Relaxed structures from a DFT study of interstitial Si near the interface of SiO2 on Si(001) (model 3)

They can include metastable forms and reference structures, such as a clean host or a free molecule. Learned potentials proposed many of the starting structures, and made any amorphous part.

A periodic cell (H6O69Si134, charge +1, net moment 1 μB), relaxed in r2SCAN:
209
Lattice="10.8886 0 0 0 10.8886 0 0.5359 0.1607 30.0152" pbc="T T T"
O 2.814 8.207 0.145
O 8.321 2.719 0.241
Si 4.42 4.11 0.645
Si 1.66 7.116 0.6
Si 3.937 9.328 0.617
Si 1.302 1.304 0.72
Si 9.151 9.113 0.744
Si 7.258 1.574 0.779
Si 9.437 3.789 0.822
Si 7.46 7.393 0.761
Si 2.824 5.42 1.837
Si 5.582 8.223 1.933
Si 2.844 0.05 1.968
Si 8.329 5.534 1.96
Si 0.099 8.222 1.97
Si 5.69 2.78 2.07
Si 8.31 10.857 2.098
Si 0.046 2.632 2.169
Si 4.234 1.398 3.331
Si 1.491 4.101 3.313
Si 4.224 6.776 3.252
Si 1.463 9.586 3.342
Si 6.993 4.183 3.4
Si 9.718 6.804 3.372
Si 6.842 9.579 3.402
Si 9.635 1.283 3.517
Si 2.855 8.167 4.627
Si 2.856 2.753 4.685
Si 0.164 5.447 4.729
Si 5.559 5.485 4.716
Si 8.279 8.18 4.682
Si 5.535 0.052 4.762
Si 8.296 2.754 4.758
Si 0.149 10.862 4.813
Si 1.504 1.393 6.087
Si 6.914 1.408 6.104
Si 4.207 4.11 6.067
Si 9.682 4.093 6.094
Si 1.518 6.831 6.056
Si 6.928 6.84 6.075
Si 4.173 9.531 6.056
Si 9.627 9.51 6.101
Si 5.556 2.761 7.445
Si 2.857 5.473 7.436
Si 8.294 5.457 7.421
Si 5.556 8.2 7.429
Si 11.014 8.158 7.425
Si 2.837 10.899 7.434
Si 8.281 10.912 7.442
Si 0.137 2.732 7.458
Si 4.195 1.388 8.779
Si 9.645 1.377 8.815
Si 1.5 4.099 8.797
Si 6.934 4.11 8.799
Si 4.211 6.836 8.809
Si 9.662 6.8 8.786
Si 1.462 9.54 8.787
Si 6.903 9.566 8.799
Si 8.279 8.169 10.106
Si 5.538 0.055 10.15
Si 2.86 2.743 10.158
Si 8.276 2.744 10.174
Si 11.017 5.437 10.151
Si 5.58 5.469 10.159
Si 2.827 8.199 10.157
Si 11.005 10.894 10.163
Si 1.501 1.372 11.503
Si 6.87 1.415 11.536
Si 4.229 4.104 11.525
Si 9.658 4.096 11.53
Si 1.49 6.791 11.507
Si 6.946 6.83 11.51
Si 9.61 9.517 11.478
Si 4.168 9.6 11.507
Si 10.951 8.117 12.811
Si 5.556 8.229 12.79
Si 8.206 10.861 12.805
Si 11.032 2.713 12.851
Si 2.893 5.468 12.884
Si 8.297 5.461 12.893
Si 2.83 10.943 12.932
Si 5.546 2.787 12.969
Si 9.596 1.313 14.087
Si 1.412 9.462 14.124
Si 1.535 4.06 14.21
Si 4.274 6.902 14.198
Si 6.846 9.546 14.224
Si 6.945 4.177 14.326
Si 9.63 6.818 14.282
Si 4.182 1.427 14.361
Si 10.865 10.742 15.425
Si 8.329 2.679 15.517
Si 11.087 5.453 15.546
Si 2.818 8.211 15.497
Si 8.221 8.207 15.589
Si 3.028 2.994 15.728
Si 5.747 5.76 15.659
Si 5.553 10.917 15.661
O 1.027 0.835 16.214
Si 10.133 3.651 16.677
Si 1.791 6.602 16.845
Si 7.229 1.15 16.921
Si 4.18 4.641 16.858
Si 3.989 9.652 16.898
Si 9.332 9.741 16.886
O 2.34 2.621 17.233
Si 6.887 7.177 17.226
Si 0.833 2.029 17.281
O 2.983 5.636 17.412
O 8.312 10.91 17.441
H 3.081 10.577 17.631
O 6.704 1.993 18.218
H 9.442 3.818 18.18
O 4.914 3.976 18.153
O 1.051 7.266 18.156
O 9.825 8.905 18.238
Si 5.353 8.546 18.394
O 11.183 1.378 18.652
Si 6.219 3.384 18.877
O 7.442 4.475 18.851
O 9.616 6.235 18.855
Si 10.59 7.665 18.911
Si 10.663 4.586 19.01
Si 7.884 6.02 19.096
O 5.976 9.798 19.275
O 4.747 7.486 19.504
Si 10.909 1.149 20.225
O 5.819 3.111 20.396
O 10.928 7.987 20.442
O 9.312 1.069 20.536
O 0.663 10.603 20.641
O 7.786 6.319 20.693
O 4.69 0.757 20.818
Si 5.637 10.343 20.774
O 0.677 2.401 20.974
O 3.264 2.895 21.086
Si 4.54 7.599 21.118
Si 4.741 2.306 21.29
Si 10.904 9.316 21.391
O 7.029 10.778 21.445
O 3.032 7.123 21.458
O 4.856 9.138 21.539
O 1.565 4.822 21.587
Si 8.586 0.157 21.682
O 9.344 9.614 21.698
Si 1.828 3.209 21.765
O 5.557 6.639 21.918
Si 7.055 6.1 22.159
Si 2.367 5.98 22.398
O 7.042 4.541 22.611
O 0.83 9.055 22.741
O 5.281 2.506 22.802
O 8.783 0.899 23.088
O 3.56 5.198 23.154
O 1.707 2.684 23.276
O 7.753 6.967 23.33
O 1.427 6.648 23.518
Si 6.282 3.497 23.614
H 2.146 3.155 23.994
Si 0.71 8.02 23.983
O 10.062 7.693 24.258
O 7.304 2.572 24.447
Si 8.142 1.19 24.537
O 5.437 4.364 24.687
Si 4.003 5.098 24.7
Si 8.605 7.205 24.696
O 7.2 10.814 24.953
O 4.103 6.566 25.345
O 1.38 8.652 25.283
O 2.833 4.186 25.365
O 9.38 1.407 25.546
O 8.708 5.798 25.505
O 7.983 8.368 25.642
O 5.464 8.828 25.746
Si 6.911 9.552 25.941
H 2.873 10.604 25.88
O 0.791 2.712 26.186
Si 4.571 7.66 26.449
Si 2.173 9.448 26.451
Si 10.193 2.238 26.665
Si 2.076 3.567 26.659
O 9.363 3.601 26.977
Si 8.98 5.18 26.983
O 3.26 8.388 27.063
O 3.139 2.597 27.384
O 5.298 4.155 27.434
O 6.968 10.163 27.446
O 1.675 4.799 27.612
O 5.422 6.836 27.563
O 1.118 9.969 27.562
O 5.418 1.443 27.727
O 10.209 6.025 27.653
O 7.623 5.358 27.835
O 10.388 1.21 27.907
Si 4.603 2.806 28.032
Si 6.041 5.441 28.119
Si 6.175 0.223 28.496
Si 0.588 5.54 28.551
Si 11.051 10.775 28.589
O 9.935 9.754 29.185
O 1.363 6.75 29.291
H 7.712 7.317 29.342
O 5.098 10.193 29.287
O 7.222 0.917 29.502
O 4.464 3.086 29.622
O 10.903 4.46 29.597
H 2.356 2.414 29.747
O 5.79 5.349 29.723
O 0.99 0.336 29.898

A periodic cell (H6O69Si134, charge +1, net moment 1 μB), relaxed in r2SCAN:
209
Lattice="10.8886 0 0 0 10.8886 0 0.5359 0.1607 30.0152" pbc="T T T"
O 2.813 8.208 0.142
O 8.322 2.718 0.24
Si 4.417 4.111 0.637
Si 1.66 7.116 0.596
Si 3.936 9.329 0.612
Si 1.296 1.306 0.718
Si 9.15 9.108 0.74
Si 7.258 1.572 0.774
Si 9.435 3.789 0.822
Si 7.458 7.392 0.758
Si 2.824 5.422 1.833
Si 5.581 8.225 1.929
Si 2.841 0.05 1.962
Si 8.326 5.534 1.958
Si 0.099 8.22 1.967
Si 5.688 2.78 2.062
Si 8.311 10.855 2.093
Si 0.047 2.638 2.169
Si 4.223 6.778 3.247
Si 4.232 1.399 3.325
Si 1.491 4.106 3.311
Si 1.462 9.586 3.338
Si 6.99 4.182 3.395
Si 9.717 6.804 3.369
Si 6.843 9.58 3.398
Si 9.636 1.283 3.512
Si 2.856 8.168 4.623
Si 2.856 2.755 4.681
Si 0.164 5.448 4.727
Si 5.558 5.487 4.71
Si 8.28 8.182 4.679
Si 5.535 0.054 4.757
Si 8.296 2.754 4.751
Si 0.15 10.864 4.808
Si 1.504 1.395 6.082
Si 6.915 1.41 6.099
Si 4.207 4.113 6.061
Si 9.681 4.093 6.089
Si 1.519 6.832 6.052
Si 6.928 6.841 6.07
Si 4.174 9.532 6.051
Si 9.629 9.513 6.096
Si 5.558 2.767 7.438
Si 2.857 5.472 7.431
Si 8.294 5.459 7.415
Si 5.557 8.202 7.425
Si 11.016 8.162 7.42
Si 2.838 10.901 7.427
Si 8.284 10.914 7.437
Si 0.135 2.733 7.455
Si 4.196 1.392 8.768
Si 9.645 1.377 8.816
Si 1.498 4.1 8.793
Si 6.935 4.113 8.795
Si 4.212 6.835 8.803
Si 9.662 6.804 8.777
Si 1.464 9.544 8.782
Si 6.908 9.568 8.794
Si 5.545 0.066 10.138
Si 11.017 5.445 10.141
Si 2.832 8.204 10.149
Si 8.283 8.171 10.103
Si 2.856 2.737 10.15
Si 8.275 2.748 10.172
Si 5.581 5.471 10.155
Si 11.005 10.89 10.162
Si 1.502 1.364 11.505
Si 6.872 1.415 11.539
Si 4.223 4.101 11.51
Si 9.66 4.106 11.52
Si 1.483 6.807 11.497
Si 6.948 6.834 11.506
Si 9.611 9.517 11.482
Si 4.183 9.607 11.491
Si 11.025 2.713 12.836
Si 10.948 8.118 12.825
Si 5.581 8.26 12.784
Si 8.211 10.863 12.81
Si 2.891 5.477 12.854
Si 8.3 5.467 12.888
Si 2.835 10.92 12.927
Si 5.535 2.792 12.964
Si 9.59 1.329 14.086
Si 4.271 6.923 14.148
Si 1.423 9.452 14.144
Si 1.514 4.09 14.173
Si 6.944 4.17 14.308
Si 9.626 6.817 14.295
Si 6.876 9.549 14.253
Si 4.203 1.379 14.354
Si 10.913 10.799 15.413
Si 8.323 2.686 15.52
Si 2.842 8.184 15.51
Si 3.019 2.986 15.628
Si 11.035 5.393 15.554
Si 5.797 5.847 15.582
Si 8.261 8.224 15.636
Si 5.574 10.91 15.701
O 1.087 0.957 16.147
Si 4.302 4.594 16.683
Si 10.019 3.696 16.79
Si 1.716 6.583 16.802
Si 3.997 9.635 16.912
Si 9.418 9.778 16.911
Si 7.258 1.161 16.961
Si 0.701 2.069 17.258
O 2.25 2.79 17.258
Si 6.917 7.154 17.258
O 2.91 5.43 17.389
O 8.361 10.926 17.445
H 3.061 10.555 17.618
O 5.027 3.946 17.98
H 9.553 4.053 18.134
O 1.083 7.2 18.169
O 10.007 8.989 18.227
O 6.764 1.983 18.289
Si 5.365 8.524 18.398
Si 2.013 4.228 18.53
O 11.199 1.292 18.611
Si 6.26 3.402 18.883
O 7.48 4.475 18.94
O 9.55 6.423 18.91
Si 10.614 7.657 18.939
Si 7.969 6.029 19.14
O 5.997 9.778 19.265
O 4.731 7.475 19.503
Si 10.876 1.182 20.198
O 5.643 3.197 20.34
O 11.054 8.06 20.434
O 9.28 1.066 20.498
O 7.739 6.35 20.723
O 0.68 10.698 20.719
O 4.704 0.768 20.754
Si 5.638 10.345 20.753
O 0.585 2.512 20.861
Si 4.523 7.608 21.12
O 3.168 2.796 21.235
Si 4.689 2.299 21.287
Si 10.941 9.36 21.398
O 7.024 10.764 21.445
O 3.012 7.139 21.451
O 4.833 9.155 21.515
O 1.538 4.863 21.565
Si 8.585 0.146 21.659
O 9.36 9.613 21.661
Si 1.703 3.242 21.767
O 5.519 6.656 21.948
Si 7.019 6.108 22.171
Si 2.345 5.999 22.392
O 7.01 4.542 22.605
O 5.316 2.462 22.766
O 0.824 9.098 22.779
O 8.787 0.887 23.067
O 3.529 5.192 23.139
O 1.416 2.761 23.272
O 7.7 6.961 23.364
O 1.424 6.671 23.524
Si 6.275 3.476 23.598
H 1.889 3.177 24.001
Si 0.687 8.031 23.988
O 10.036 7.682 24.227
O 7.309 2.565 24.432
Si 8.147 1.182 24.517
O 5.396 4.312 24.669
Si 3.98 5.079 24.681
Si 8.59 7.198 24.7
O 7.208 10.805 24.944
O 4.115 6.545 25.33
O 1.324 8.634 25.322
O 2.798 4.188 25.352
O 9.383 1.403 25.531
O 8.707 5.792 25.51
O 7.991 8.364 25.661
O 5.468 8.819 25.731
Si 6.913 9.546 25.934
H 2.857 10.579 25.854
O 0.789 2.702 26.195
Si 4.575 7.647 26.429
Si 2.164 9.433 26.452
Si 10.187 2.228 26.659
Si 2.073 3.563 26.658
O 9.359 3.591 26.978
Si 8.981 5.172 26.984
O 3.262 8.372 27.043
O 3.147 2.595 27.369
O 5.306 4.154 27.429
O 6.961 10.162 27.439
O 1.681 4.788 27.624
O 5.429 6.834 27.551
O 1.145 9.973 27.589
O 5.422 1.445 27.726
O 10.212 6.014 27.652
O 7.629 5.353 27.845
O 10.378 1.194 27.898
Si 4.606 2.807 28.024
Si 6.045 5.441 28.113
Si 6.175 0.222 28.49
Si 0.591 5.536 28.551
Si 11.048 10.771 28.592
O 9.935 9.741 29.18
O 1.362 6.75 29.288
H 7.71 7.316 29.339
O 5.097 10.195 29.285
O 7.224 0.912 29.499
O 4.457 3.09 29.614
O 10.905 4.461 29.604
H 2.351 2.403 29.732
O 5.784 5.353 29.718
O 0.96 0.344 29.916

A periodic cell (H6O69Si134, charge +1, net moment 1 μB), relaxed in r2SCAN:
209
Lattice="10.8886 0 0 0 10.8886 0 0.5359 0.1607 30.0152" pbc="T T T"
O 8.323 2.691 0.234
O 2.818 8.18 0.152
Si 4.389 4.09 0.631
Si 1.665 7.088 0.604
Si 3.939 9.301 0.619
Si 1.287 1.26 0.704
Si 9.136 9.076 0.736
Si 7.252 1.548 0.758
Si 9.438 3.756 0.826
Si 7.449 7.359 0.755
Si 2.816 5.395 1.846
Si 5.579 8.192 1.932
Si 2.836 0.021 1.959
Si 5.673 2.752 2.042
Si 8.321 5.502 1.952
Si 0.089 8.191 1.959
Si 8.299 10.827 2.082
Si 0.047 2.596 2.164
Si 4.221 6.749 3.25
Si 4.226 1.372 3.318
Si 1.483 4.069 3.309
Si 1.455 9.556 3.331
Si 6.979 4.15 3.382
Si 9.71 6.774 3.362
Si 6.838 9.551 3.395
Si 9.628 1.248 3.504
Si 2.85 8.14 4.617
Si 5.527 0.025 4.75
Si 2.851 2.724 4.678
Si 8.288 2.722 4.739
Si 0.154 5.414 4.719
Si 5.554 5.455 4.707
Si 8.275 8.152 4.673
Si 0.142 10.831 4.802
Si 1.514 6.798 6.038
Si 4.168 9.504 6.046
Si 1.496 1.363 6.076
Si 6.909 1.379 6.089
Si 4.201 4.083 6.058
Si 9.671 4.061 6.082
Si 6.923 6.811 6.065
Si 9.624 9.48 6.091
Si 5.552 2.733 7.429
Si 11.017 2.703 7.447
Si 2.849 5.445 7.425
Si 8.287 5.427 7.409
Si 11.014 8.124 7.405
Si 5.551 8.173 7.419
Si 2.83 10.871 7.422
Si 8.276 10.885 7.428
Si 9.636 1.347 8.806
Si 4.191 1.362 8.762
Si 1.492 4.071 8.786
Si 6.926 4.08 8.785
Si 4.204 6.809 8.797
Si 9.662 6.772 8.764
Si 1.459 9.503 8.767
Si 6.901 9.541 8.789
Si 2.857 2.714 10.142
Si 5.571 5.438 10.143
Si 11.007 5.411 10.134
Si 8.286 8.142 10.085
Si 2.829 8.179 10.148
Si 10.997 10.848 10.139
Si 5.535 10.926 10.137
Si 8.265 2.716 10.165
Si 1.501 1.319 11.465
Si 6.859 1.391 11.537
Si 4.226 4.072 11.517
Si 9.648 4.071 11.513
Si 1.485 6.767 11.482
Si 6.952 6.799 11.474
Si 9.602 9.49 11.474
Si 4.177 9.583 11.5
Si 11.02 2.65 12.789
Si 10.952 8.086 12.799
Si 5.6 8.221 12.755
Si 8.192 10.834 12.804
Si 2.881 5.444 12.858
Si 8.277 5.437 12.877
Si 2.838 10.931 12.925
Si 5.54 2.766 12.983
Si 9.576 1.301 14.065
Si 1.499 4.013 14.143
Si 4.297 6.891 14.139
Si 1.406 9.457 14.101
Si 6.851 9.523 14.248
Si 6.942 4.159 14.344
Si 9.595 6.812 14.258
Si 4.17 1.417 14.391
Si 2.868 8.231 15.439
Si 10.877 10.761 15.392
Si 8.338 2.659 15.53
Si 10.921 5.297 15.458
Si 8.249 8.204 15.623
Si 2.986 3.017 15.744
Si 5.749 5.793 15.653
Si 5.536 10.884 15.69
Si 2.061 6.152 16.043
O 1.06 0.895 16.109
Si 10.058 3.621 16.805
Si 7.229 1.13 16.936
Si 4.232 4.623 16.864
Si 9.392 9.759 16.899
Si 4.007 9.565 16.978
Si 0.797 2.015 17.248
O 2.292 2.666 17.247
Si 6.936 7.138 17.261
O 8.327 10.899 17.449
O 2.938 5.687 17.522
H 3.033 10.451 17.676
O 6.683 1.989 18.219
O 4.959 4.029 18.187
H 9.699 4.086 18.155
O 9.991 8.966 18.213
O 0.951 7.022 18.34
Si 2.565 7.166 18.538
Si 5.491 8.56 18.465
O 11.183 1.224 18.563
Si 6.273 3.396 18.903
O 7.52 4.436 18.879
O 9.473 6.446 19.046
Si 10.515 7.675 19.036
Si 7.906 5.999 19.166
O 5.992 9.918 19.258
O 5.112 7.506 19.694
Si 10.919 1.311 20.156
O 5.839 3.142 20.418
O 9.334 1.293 20.529
O 10.993 8.192 20.491
O 0.695 2.696 20.622
Si 5.657 10.499 20.747
O 4.61 0.836 20.775
O 7.625 6.25 20.751
O 0.674 10.843 20.787
O 3.261 3.034 21.05
Si 4.704 2.378 21.277
O 1.651 5.076 21.344
Si 4.726 7.722 21.273
O 7.023 0.179 21.357
Si 10.879 9.516 21.43
O 3.172 7.3 21.484
Si 8.584 0.366 21.642
Si 1.778 3.446 21.554
O 5.001 9.282 21.602
O 9.294 9.797 21.621
O 5.609 6.783 22.228
Si 2.397 6.138 22.322
Si 7.075 6.096 22.271
O 6.994 4.542 22.725
O 5.209 2.524 22.805
O 0.71 9.242 22.831
O 1.433 2.967 23.048
O 8.754 1.032 23.09
O 3.492 5.266 23.125
O 7.947 6.929 23.343
O 1.403 6.794 23.392
Si 6.194 3.484 23.672
H 1.887 3.335 23.816
Si 0.732 8.132 24.004
Si 8.085 1.196 24.549
O 7.177 2.537 24.528
O 10.146 7.745 24.466
O 5.312 4.35 24.712
Si 3.9 5.117 24.679
Si 8.678 7.194 24.765
O 7.2 10.759 24.9
O 1.543 8.722 25.243
O 2.704 4.199 25.29
O 4.01 6.562 25.37
O 9.306 1.399 25.583
O 8.744 5.775 25.552
O 7.962 8.33 25.675
O 5.447 8.793 25.71
Si 6.89 9.523 25.917
H 2.945 10.671 26.026
O 0.755 2.656 26.162
Si 4.556 7.644 26.451
Si 2.231 9.48 26.495
Si 2.028 3.543 26.609
Si 10.163 2.207 26.683
O 9.372 3.582 27.03
Si 8.984 5.159 27.032
O 3.291 8.403 27.121
O 3.134 2.602 27.307
O 5.304 4.132 27.429
O 6.93 10.161 27.411
O 5.431 6.812 27.538
O 1.635 4.758 27.587
O 1.103 9.936 27.564
O 5.378 1.425 27.735
O 10.192 6.014 27.719
O 10.377 1.173 27.916
O 7.617 5.33 27.865
Si 4.574 2.799 28.01
Si 6.032 5.42 28.117
Si 6.156 0.208 28.483
Si 0.593 5.507 28.567
Si 11.03 10.733 28.593
O 9.912 9.707 29.173
O 1.396 6.708 29.287
H 7.694 7.293 29.336
O 5.101 10.168 29.291
O 7.221 0.902 29.472
O 4.397 3.091 29.596
O 10.932 4.424 29.623
H 2.321 2.34 29.693
O 5.756 5.338 29.718
O 0.954 0.279 29.919

A periodic cell (H6O69Si134, charge +2), relaxed in r2SCAN:
209
Lattice="10.8886 0 0 0 10.8886 0 0.5359 0.1607 30.0152" pbc="T T T"
O 8.333 2.699 0.246
O 2.819 8.194 0.154
Si 4.415 4.099 0.605
Si 1.666 7.099 0.586
Si 3.939 9.317 0.611
Si 1.296 1.276 0.692
Si 7.455 7.371 0.741
Si 9.145 9.094 0.715
Si 7.26 1.557 0.756
Si 9.449 3.773 0.812
Si 2.832 5.406 1.841
Si 5.587 8.204 1.933
Si 2.836 0.034 1.967
Si 8.325 5.517 1.956
Si 0.092 8.206 1.962
Si 5.68 2.764 2.051
Si 8.312 10.836 2.091
Si 0.063 2.614 2.164
Si 4.224 6.763 3.246
Si 4.23 1.384 3.318
Si 1.494 4.089 3.308
Si 1.457 9.567 3.33
Si 6.983 4.165 3.381
Si 9.713 6.789 3.362
Si 6.846 9.563 3.397
Si 9.636 1.272 3.5
Si 2.852 8.151 4.636
Si 2.857 2.737 4.69
Si 0.161 5.433 4.728
Si 5.559 5.472 4.719
Si 8.28 8.164 4.689
Si 5.533 0.039 4.76
Si 8.291 2.739 4.755
Si 0.145 10.845 4.814
Si 1.5 1.378 6.083
Si 6.911 1.394 6.101
Si 4.207 4.097 6.066
Si 9.676 4.081 6.089
Si 1.511 6.814 6.056
Si 6.928 6.823 6.076
Si 4.172 9.519 6.054
Si 9.629 9.493 6.102
Si 8.294 5.443 7.432
Si 2.848 5.452 7.442
Si 11.015 8.144 7.442
Si 5.552 8.185 7.436
Si 2.836 10.885 7.443
Si 8.278 10.898 7.447
Si 5.557 2.75 7.457
Si 11.018 2.718 7.463
Si 4.194 1.373 8.785
Si 9.64 1.359 8.818
Si 1.494 4.078 8.804
Si 6.936 4.097 8.81
Si 4.201 6.818 8.802
Si 9.66 6.786 8.797
Si 1.464 9.53 8.799
Si 6.905 9.55 8.802
Si 8.278 8.16 10.125
Si 2.848 2.713 10.175
Si 8.274 2.721 10.194
Si 11.016 5.423 10.165
Si 5.568 5.458 10.161
Si 2.835 8.188 10.167
Si 5.545 10.931 10.162
Si 10.996 10.881 10.18
Si 1.495 1.339 11.534
Si 4.227 4.077 11.518
Si 9.67 4.063 11.539
Si 1.486 6.794 11.507
Si 6.921 6.828 11.509
Si 9.606 9.511 11.502
Si 4.195 9.577 11.517
Si 6.875 1.386 11.566
Si 10.953 8.115 12.833
Si 5.587 8.249 12.845
Si 11.029 2.681 12.897
Si 8.267 5.438 12.851
Si 2.905 5.465 12.856
Si 8.211 10.843 12.865
Si 2.829 10.881 12.948
Si 5.529 2.765 12.988
Si 9.595 1.286 14.161
Si 1.537 4.111 14.19
Si 9.579 6.796 14.222
Si 4.266 6.885 14.181
Si 1.447 9.407 14.184
Si 6.951 4.15 14.307
Si 6.88 9.541 14.333
Si 4.192 1.342 14.371
Si 10.972 5.413 15.472
Si 10.958 10.75 15.483
Si 8.286 2.666 15.568
Si 3.031 2.985 15.647
Si 5.793 5.824 15.605
Si 2.834 8.097 15.559
Si 8.296 8.162 15.653
Si 5.545 10.916 15.781
O 1.11 0.984 16.146
Si 10.005 3.714 16.738
Si 4.651 4.274 16.74
Si 1.455 6.679 16.842
Si 3.999 9.56 16.944
Si 9.431 9.712 16.964
Si 7.263 1.15 17.056
Si 0.683 2.083 17.256
O 2.215 2.841 17.281
Si 6.974 7.064 17.28
O 8.347 10.867 17.257
O 5.831 3.434 17.481
H 3.062 10.438 17.703
O 2.083 5.551 17.85
O 0.742 7.71 17.863
H 9.712 4.153 18.111
Si 2.9 4.242 18.321
Si 5.429 8.469 18.398
O 9.638 9.101 18.477
O 11.143 1.274 18.571
O 7.181 1.747 18.598
Si 6.595 3.224 18.901
O 9.599 6.446 19.014
Si 10.483 7.813 18.991
O 7.705 4.384 19.119
Si 8.036 5.986 19.207
O 6.067 9.746 19.224
O 4.799 7.444 19.525
O 5.556 3.255 20.12
Si 10.888 1.233 20.178
O 11.131 8.144 20.428
O 9.312 1.13 20.54
O 4.766 0.797 20.619
O 0.622 2.613 20.702
O 7.709 6.411 20.742
Si 5.693 10.366 20.688
O 0.726 10.785 20.747
Si 4.556 7.652 21.131
Si 4.71 2.324 21.155
O 3.183 2.799 21.167
O 1.614 4.932 21.386
O 3.032 7.226 21.448
Si 10.999 9.432 21.412
O 7.058 10.785 21.413
O 4.866 9.208 21.473
Si 1.722 3.317 21.647
Si 8.613 0.172 21.663
O 9.411 9.654 21.662
O 5.513 6.708 22.015
Si 7.015 6.149 22.196
Si 2.342 6.047 22.314
O 5.382 2.488 22.611
O 7.021 4.572 22.589
O 0.864 9.152 22.798
O 8.784 0.888 23.087
O 1.362 2.879 23.148
O 3.489 5.214 23.091
O 1.364 6.668 23.428
O 7.711 6.982 23.388
Si 6.27 3.481 23.539
H 1.843 3.253 23.895
Si 0.696 8.04 23.962
O 10.041 7.735 24.227
O 7.27 2.561 24.406
Si 8.116 1.185 24.518
O 5.346 4.28 24.6
Si 3.948 5.078 24.628
Si 8.611 7.221 24.712
O 7.18 10.806 24.945
O 2.765 4.188 25.302
O 4.103 6.527 25.31
O 1.369 8.572 25.31
O 8.746 5.809 25.514
O 9.334 1.409 25.554
O 8.003 8.372 25.684
O 5.47 8.797 25.709
H 2.852 10.56 25.843
Si 6.904 9.539 25.927
O 0.78 2.678 26.154
Si 4.575 7.628 26.406
Si 2.174 9.404 26.438
Si 2.058 3.551 26.609
Si 10.182 2.223 26.651
O 9.386 3.6 26.992
Si 8.995 5.178 26.984
O 3.279 8.361 27.048
O 3.142 2.596 27.327
O 5.318 4.136 27.404
O 6.942 10.145 27.438
O 5.43 6.816 27.529
O 1.662 4.766 27.59
O 1.139 9.941 27.569
O 5.406 1.432 27.722
O 10.208 6.024 27.683
O 7.633 5.345 27.835
O 10.395 1.188 27.891
Si 4.595 2.802 27.992
Si 6.048 5.427 28.087
Si 6.166 0.214 28.479
Si 0.6 5.519 28.539
Si 11.052 10.751 28.567
O 9.929 9.73 29.164
O 1.391 6.722 29.279
H 7.697 7.294 29.326
O 5.096 10.194 29.297
O 7.224 0.906 29.484
O 4.434 3.091 29.586
O 10.928 4.448 29.609
H 2.352 2.369 29.704
O 5.784 5.34 29.698
O 0.963 0.306 29.905
